formula  system  functional  remark  result
hydrogenated amorphous silicon carbonitride (SiCN:H) with 39% H (modelled as Si36N22C28H54)  reaction Si-C + CH3OH → Si-OCH3 + H-C of one molecule with one Si-C bond, at one 1.89 Å bond picked as typical, with the attacked Si bonded to 3 N and 1 C, and the leaving C to 2 H and 2 Si at angles of 107°, 110° and 115° to the bond  PBE0-D3(BJ) on r²SCAN+rVV10 geometries  the same calculation in r2SCAN+rVV10 missed its lab check on reaction energies; the glass is a bond-switching model  product-state energy with the free molecule plus empty glass as the zero of energy (negative = more stable) 0.29 eV
clean silicon (001) 2×1 surface with SB steps of the rebonded type  reaction SiH2(g) → SiH2* (addition to dangling bonds; the Si atom bridges the two sites) at the two atoms of the upper terrace's last dimer (bare Si and bare Si), 4.73 nm² supercell  rev-vdW-DF2//r²SCAN+rVV10  not checked against measurements; a structure isn't fully relaxed; the steps were kept buckled, though a level form with spins is lower in some methods  reaction energy relative to the separated reactants -3.29 eV
the reaction Ir(cyclo[C(CHCH3)CHCHCHCH])(chd)* → Ir(chd)* + cyclo[C(CHCH3)CHCHCHCH]* on Ir(211)  chd: 1,3-cyclohexadiene  r²SCAN+rVV10//rev-vdW-DF2  this method puts whole depositions too far uphill  energy of reaction with all species adsorbed separately -0.86 eV
reaction Ru(dmbd)(CO)3* + O* → Ru(CO)3* + CH3C(CH2)C(CH2)(CH3)O* on Ru(0001)  dmbd: 2,3-dimethylbutadiene  r²SCAN+rVV10//rev-vdW-DF2  this method puts whole depositions too far uphill; a ligand is bound by another atom than usual  energy of reaction with all species adsorbed separately 0.83 eV
amorphous TiO₂ surface with an OH density of 4.1 nm⁻²  reaction O-H* + Hf(NMe2)4 → O-Hf(NMe2)3* + HNMe2 (Hf(NMe2)4 = tetrakis(dimethylamido)hafnium) at a full inhibitor layer of bis(dimethylamino)dimethylsilane (bound by SiMe2(NMe2)2 + H* → SiC4H12N* + C2H7N; 2.0 per nm²), surface cell area 1.46 nm²  optB88-vdW//r²SCAN+rVV10  not checked against measurements; one patch of a glass that a learned potential made  ΔE_rxn (separated reactants → adsorbed products) -1.86 eV; reaction energy from the separated reactants to the separated products -1.23 eV
amorphous SiO₂ surface with an OH density of 4.1 nm⁻²  reaction O-H* + O-AlMeCl* → (O)2AlCl* + CH4 (later ligand exchange; following O-H* + AlMe2Cl → O-AlMeCl* + CH4; the grafted Al is bonded to one O and one OH of the surface), 1.45 nm² supercell  r²SCAN+rVV10  not checked against measurements; one patch of a glass that a learned potential made  E_rxn to fully separated products 0.12 eV; ΔE_rxn (separated products, best site found) -0.27 eV; energy change of reaction up to the adsorbed products -0.20 eV; energy of desorption of the gaseous product 0.32 eV
reaction Al(CH3CH(CH2)CH3)3Cl* + Cu* → Al(CH3CH(CH2)CH3)2Cl* + Cu(CH3CH(CH2)CH3)* on Al-terminated θ-CuAl2(001)  -  optB88-vdW//rev-vdW-DF2  this method puts whole depositions too far uphill; the surface itself rearranges  energy of reaction with all species adsorbed separately -0.25 eV
dissociation of adsorbed CHCC into adsorbed CCC and H on the Al/Co-terminated CoAl(110) surface  -  rev-vdW-DF2  not checked against measurements; the program warned about an electronic state  energy of reaction with all species adsorbed separately -0.13 eV
fluorine transfer from adsorbed SiClF to the Si-terminated (101̄1) surface of hexagonal MoSi₂ to form adsorbed SiCl  -  RPBE//rev-vdW-DF2  not checked against measurements  energy of reaction with all species adsorbed separately -0.08 eV
loss of one Cl atom from adsorbed AlCl₂ to the Mo(110) surface, leaving AlCl* and Cl*  -  rev-vdW-DF2  this method puts whole depositions too far uphill  energy of reaction with all species adsorbed separately -0.66 eV
Cu₂O(100) with 5.6×10¹⁴ cm⁻² bridging OH (copper native oxide model)  reaction [C6H6N]* + HfCl4 → Cl* + [C6H6N]HfCl3 at a full inhibitor layer of aniline (bound by aniline + OH* → C6H6N* + H2O; 4.2 per nm²), less one molecule per cell,, surface cell area 1.43 nm²  rev-vdW-DF2//r²SCAN+rVV10  not checked against measurements; a surface atom is drawn up, over an unknown barrier  reaction energy from the separated reactants to the separated products 0.38 eV
reaction Ru(EtCp)2* → Ru(EtCp)* + (EtCp)* on Al-terminated RuAl(100)  -  rev-vdW-DF2  this method puts whole depositions too far uphill  energy of reaction with all species adsorbed separately -1.85 eV
H₂O(ads) → OH(ads) + H(ads) on Si-terminated Mo₃Si(110)  -  rev-vdW-DF2  not checked against measurements  energy of reaction with all species adsorbed separately -0.28 eV
amorphous Ta₂O₅ surface with an OH density of 4.7 nm⁻²  reaction O-H* + Hf(NMe2)4 → O-Hf(NMe2)3* + HNMe2 (Hf(NMe2)4 = tetrakis(dimethylamido)hafnium) at a full inhibitor layer of bis(dimethylamino)dimethylsilane (bound by SiMe2(NMe2)2 + H* → SiC4H12N* + C2H7N; 3.1 per nm²), less one molecule per cell,, surface cell area 1.27 nm²  ωB97M-V//r²SCAN+rVV10  not checked against measurements; one patch of a glass that a learned potential made; the slab has a lower form  ΔE_rxn (separated reactants → adsorbed products) -1.99 eV; reaction energy from the separated reactants to the separated products -1.50 eV
Langmuir–Hinshelwood step H* + Ti(CH₃CH(CH₃)O)(NH₂)* → CH₃CH(CH₃)OH* + Ti(NH₂)* on TiN(100) (N/Ti-terminated)  -  RPBE//rev-vdW-DF2  this method puts whole depositions too far uphill  energy of reaction with all species adsorbed separately 1.87 eV
Cu(111) (clean surface)  reaction Ru(tmm)(CO)3 → Ru(tmm)(CO)2* + CO* (Ru(tmm)(CO)3 = tricarbonyl(trimethylenemethane)ruthenium) at a full inhibitor layer of aniline (bound by aniline → C6H6N* + ½ H2; 5.4 per nm²), surface cell area 1.48 nm²  optB88-vdW//r²SCAN+rVV10  not checked against measurements; a surface atom is drawn up, over an unknown barrier  ΔE_rxn (separated reactants → adsorbed products) 1.35 eV
the reaction SiFCH3* → CH3* + SiF* on Si-terminated MnP-type RhSi(011) (axes b < a < c)  -  optB88-vdW//rev-vdW-DF2  not checked against measurements  energy of reaction with all species adsorbed separately 0.13 eV
wz-CoO(0001) with 5.7 bridging OH nm⁻², as a model of the native oxide on cobalt  reaction O-H* + HfCl4 → O-HfCl3* + HCl at a full inhibitor layer of aniline (bound by aniline + OH* → C6H6N* + H2O; 3.6 per nm²), less one molecule per cell,, surface cell area 1.40 nm²  HSE06-D3(BJ)//r²SCAN+rVV10  not checked against measurements  reaction energy from the separated reactants to the separated products -1.79 eV
reaction dmap* → CH3N(CH3)CH2C(CH3)O* + H* on Ni-terminated δ-Ni2Si(100) (axes b < a < c)  dmap: 1-dimethylamino-2-propoxide  r²SCAN+rVV10//rev-vdW-DF2  not checked against measurements  energy of reaction with all species adsorbed separately 0.53 eV
α-phase Al₂O₃(0001) surface after hydroxylation, with an areal density of bridging OH of 15.3 nm⁻²  reaction O-H* + (O)2Hf(NEtMe)2* → (O)3Hf(NEtMe)* + HNEtMe (later ligand exchange; following O-H* + Hf(NEtMe)4 → O-Hf(NEtMe)3* + HNEtMe and then O-H* + O-Hf(NEtMe)3* → (O)2Hf(NEtMe)2* + HNEtMe; the grafted Hf is bonded to two O and one OH of the surface), 1.37 nm² supercell  rev-vdW-DF2//r²SCAN+rVV10  not checked against measurements  E_rxn to fully separated products 0.03 eV; energy change of reaction up to the adsorbed products -0.88 eV; energy of desorption of the gaseous product 0.92 eV
reaction Al(N(CH3)2)* + H* → Al* + HN(CH3)2* on Al-terminated Al3Ti(110)  -  optB88-vdW//rev-vdW-DF2  this method puts whole depositions too far uphill  energy of reaction with all species adsorbed separately -0.01 eV
hydroxylated m-ZrO₂(1̄11), bridging OH coverage 4.5 nm⁻²  reaction O-H* + HfCp(OMe)3 → O-Hf(C5H5)(OMe)2* + MeOH (HfCp(OMe)3 = (cyclopentadienyl)trimethoxohafnium), surface cell area 1.33 nm²  r²SCAN+rVV10  not checked against measurements  ΔE_rxn (separated reactants → adsorbed products) -3.12 eV; reaction energy from the separated reactants to the separated products -2.56 eV; energy required to desorb the gaseous product 0.56 eV
conversion of adsorbed Mo(NH)F₂ to adsorbed Mo(HF)NF on Mo/N-terminated β-Mo₂N(001)  -  optB88-vdW//rev-vdW-DF2  this method puts whole depositions too far uphill  energy of reaction with all species adsorbed separately 1.82 eV
W(110) (clean surface)  reaction HfI4 → HfI3* + I* at a full inhibitor layer of 3-hexyne (bound by hexyne → C6H9* + ½ H2; 3.4 per nm²), less one molecule per cell,, surface cell area 1.48 nm²  rev-vdW-DF2//r²SCAN+rVV10  not checked against measurements  ΔE_rxn (separated reactants → adsorbed products) -2.15 eV